Calculated properties

crystal; symmetry; theory; result
Rb3Cu3W2S7; No. 4; HSE; computed Eg 0.36 eV
Mg2WO5; No. 63; r²SCAN; computed Eg 2.85 eV
ScNiC2; No. 129; r²SCAN; "density ρ 5.22 g/cc; decomposition energy (negative if stable) 18 meV atom⁻¹; cohesion energy 6.34 eV/atom; Fermi-level density of states 0.42 per eV per atom"
LiPb3SiS4Br3; No. 173; HSE; formation energy per atom -0.94 eV/atom